First-principles data

Formula & Space group & Functional & Mean atomic volume [Å³/atom] \\
\hline
triclinic SrAg2BiF8 & P-1 & r2SCAN & 15 \\